crystal, symmetry, system, method, remark, result
MgO, -, "Hg atom occupying a Mg lattice site, charge +1, spin 1/2, about D4h symmetry, nucleus: Mg with 6 O at 1.99 to 2.12 Å, 4.28 Å from the atom with the most spin, mean of 2 alike", HSE06, -, C_Q(²⁵Mg) -6.65 MHz; EFG asymmetry parameter η 0.00; Voronoi atomic spin population ρ -0.001 electrons
monoclinic HfO2, #14, "Mg atom occupying a Hf lattice site complexed with a Cu interstitial defect, charge +2, spin 1/2, about C1 symmetry, nucleus: Mg with 7 O at 2.02 to 2.44 Å and 1 Cu at 2.49 Å, part of the defect, 2.15 Å from the atom with the most spin", DD-PBE0 on HSE06 geometries, -, C_Q(²⁵Mg) 5.83 MHz; Voronoi atomic spin population ρ -0.003 electrons
corundum (Al2O3), -, "Mg atom occupying an Al lattice site complexed with a Mg atom occupying an Al lattice site, charge +1, spin 3/2, about C1 symmetry, nucleus: Mg with 6 O at 1.94 to 2.18 Å, part of the defect, 1.99 Å from the atom with the most spin", HSE06, the ground state is unsure, C_Q(²⁵Mg) 11.9 MHz; EFG asymmetry parameter η 0.66; Voronoi atomic spin population ρ 0.004 electrons; local s-channel spin population (PAW-sphere projection) -0.003 electrons; p-orbital spin population in the atom's PAW sphere -0.001 electrons; d-orbital spin population in the atom's PAW sphere 0.002 electrons
bixbyite In2O3, #206, "Mg atom occupying an In lattice site complexed with a Sn atom occupying an In lattice site, charge +1, spin 1/2, on the In site with 6 O at a mean 2.18 Å and the In site with 6 O at a mean 2.19 Å, about C1 symmetry, nucleus: Mg with 6 O at 2.09 to 2.24 Å, part of the defect, 2.09 Å from the atom with the most spin", HSE06, -, C_Q(²⁵Mg) 5.31 MHz; EFG asymmetry parameter η 0.72; Voronoi atomic spin population ρ -0.008 electrons; local s-channel spin population (PAW-sphere projection) -0.002 electrons; p-orbital spin population in the atom's PAW sphere -0.002 electrons; d-orbital spin population in the atom's PAW sphere -0.001 electrons
HfZrO4, #7, "F atom occupying an O lattice site complexed with a Mg atom occupying a Hf lattice site, polar orthorhombic phase, Hf and Zr in alternate (001) planes, charge 0, spin 1/2, on the O site with 1 Hf and 2 Zr at a mean 2.11 Å, about C1 symmetry, nucleus: Mg with 6 O at 2.09 to 2.34 Å and 1 F at 2.28 Å, part of the defect, 2.1 Å from the atom with the most spin", PBEsol on HSE06 geometries, this charge is never the stable one, C_Q(²⁵Mg) 8.52 MHz; Voronoi atomic spin population ρ -0.004 electrons